Q: What does HSE06@PBE give for tetragonal bismuth oxychloride in P4/nmm, #129 (at 2 GPa)?
A: The calculated min. direct gap is 4.080 eV.
In the lab, BiOCl (P4/nmm) at ambient pressure shows a smallest direct gap of 3.5 eV (298 K, optical absorption).

Q: What does GGA-PBEsol give for Tl2Ga2SeTe3 in Fmm2 (-0.75% uniaxial strain along [100])?
A: The calculated min. direct gap is 0.164 eV.